Computed values

| compound | space group | system | functional | remark | ⁹¹Zr dipolar hyperfine term T (A∥ = a_iso + 2T) [MHz] |
|---|---|---|---|---|---|
| ordered Hf0.5Zr0.5O2 | Pc | V_Hf center, polar orthorhombic phase, Hf and Zr in alternate (001) planes, charge -1, spin 1/2, about C1 symmetry, nucleus: Zr with 7 O at 2.04 to 2.29 Å, 5.12 Å from the atom with the most spin | HSE06 | the state is in doubt; the isotropic part lacks core polarization | -0.09 |
| monoclinic ZrO2 | P21/c | vacancy of Zr, charge -3, spin 1/2, about C1 symmetry, nucleus: Zr with 7 O at 1.92 to 2.32 Å, 2.12 Å from the atom with the most spin | PBEsol on HSE06 geometries | this charge is never the stable one; the isotropic part lacks core polarization | -1.75 |